tetragonal AsIn2Sb (space group P-4m2) was studied in optB88-vdW, where its mixing enthalpy with respect to F-43m InSb and F-43m InAs equals 20.37 meV per atom.

cubic AsIn4Sb3 (space group P-43m) was studied in DFT (LDA) (remark: doubtful: it includes the strain energy of another functional's geometry), where its mixing enthalpy with respect to F-43m InSb and F-43m InAs equals 14.82 meV per atom.